Calculated properties

Calculations on an I atom (in I3Ti; bonded to Ti) of reacted TiI4 (split into I3Ti (on Ir and O) and I (on Ir)) on Ir(111)-(2×2) with 0.25 ML of O in fcc sites (surface coverage 0.98 nm⁻²) with r²SCAN ΔSCF on r²SCAN+rVV10 geometries (remark: not checked against measurements; other products may be lower) yield a core-level I 3d5/2 binding-energy shift (relative to I bonded to Ti in gaseous titanium tetraiodide, after adding the adsorbate-free surface's work function) of -2.03 eV, an initial-state part of the I 3d5/2 shift (relative to I bonded to Ti in gaseous titanium tetraiodide, after adding the adsorbate-free surface's work function) of -0.38 eV and a final-state (screening) part of the I 3d5/2 shift (relative to I bonded to Ti in gaseous titanium tetraiodide, after adding the adsorbate-free surface's work function) of -1.65 eV.
Calculations on the vacancy–aluminum complex (V_N–Al_B) in h-BN (at the measured lattice, charge 0, spin 1/2, about C2 symmetry, nucleus: N with 3 B at 1.45 Å, 3.13 Å from the atom with the most spin, mean of 2 alike) with PBEsol on HSE06 geometries yield a ¹⁴N isotropic hyperfine coupling constant of 1.97 MHz, an axial part b of the ¹⁴N hyperfine interaction (A∥ = a_iso + 2b) of 0.55 MHz, a ¹⁴N quadrupole coupling constant e²qQ/h of 0.17 MHz and a Voronoi spin population of the atom of 0.012 electrons.
Calculations on Zr-O bond breaking by F⁻(aq) in ZrO2 modeled as a Zr(OH)3-OZr(OH)3 cluster (1 additional explicit water molecule(s), 1 M etchant, pathway starting with coordination of the new group to the metal) with B3LYP-D4/C-PCM (remark: this method missed its lab check; the metal has fewer neighbors than in many solids, so may react far more easily than its film; the metal may hold too few waters; with so few waters the barrier may be far off; ωB97M-V's barriers on metals are below measured ones; forms with a further bridge, which can be much lower, were left out) yield a Gibbs free energy increase at 25 °C between the two points that define the ωB97M-V barrier of 63.7 kJ/mol.
Calculations on Ga-substituted polar orthorhombic Hf0.5Zr0.5O2 with Ga on 12.5% of cation sites and 3.12% of the O sites vacant to compensate it (in-plane lattice fixed to the polar phase's (111) plane at +2% biaxial strain, most stable orientation of this phase, one Hf14Zr14Ga4O62 special quasirandom structure) with GGA-PBEsol (remark: not checked against measurements; the best-oriented polar phase is strongly distorted) yield a short lattice constant of the pseudocubic cell of 5.043 Å, an intermediate pseudocubic lattice parameter of 5.105 Å and a long-axis lattice parameter of the pseudocubic cell of 5.269 Å.
With HSE06-D3(BJ)//r²SCAN+rVV10, we obtain for the reaction O-H* + InMe3 → O-InMe2* + CH4 (first ligand exchange) on OH-terminated amorphous Al2O3 (7.2 OH/nm²) (slab model with a 1.11 nm² lateral cell) (remark: r2SCAN+rVV10 missed its lab check on barriers; one patch of a glass that a learned potential made) an activation barrier relative to the adsorbed state of 0.61 eV, an ETS relative to separated reactants of -0.68 eV and a barrier for the back reaction of the adsorbed products of 1.88 eV.
With r²SCAN+rVV10, we obtain for Ge(100)-(2×1), with one H on each dimer atom, after adsorbing 1.6 HCl per nm² (1.28 nm² cell) (remark: a rebuilt layer, which a real surface needn't reach; from a provisional projection) a mean ICOHP of the intact Ge–Ge back bonds before modification, for surface Ge bonded to 1 Cl of the added atoms of -5.08 eV and a final-state average ICOHP of the unbroken back bonds to Ge of surface Ge atoms having 1 added Cl neighbors of -5.02 eV.
Calculations on the tungsten–silicon complex (W_Hf–Si_Hf) in hafnium zirconium oxide HfZrO4 (Pc) (polar orthorhombic phase, Hf and Zr in alternate (001) planes, charge 0, spin 1, about C1 symmetry, nucleus: Zr with 7 O at 2.11 to 2.30 Å, 3.36 Å from the atom with the most spin) with HSE06 hybrid DFT (remark: hardly checked against measurements for such a metal; the isotropic part is numerically unsure by about 3 MHz; the isotropic part lacks core polarization) yield a ⁹¹Zr isotropic hyperfine coupling constant of -5.64 MHz.
Calculations on aqueous-phase rupture of the Si–H bond of SiF3-H by the OH⁻ anion, with the N(CH3)4⁺ cation (extra explicit H2O: 3, etchant: 1 mol/L, preassociated, mechanism: associative, path: alternative to lowest found) with ωB97M-V/C-PCM//B3LYP-D4 (remark: this method missed its lab check; rough, as a constrained structure stands in for a saddle) yield an overall free-energy barrier ΔG‡ (25 °C, largest climb from the reactants or any earlier minimum) of 115.7 kJ/mol.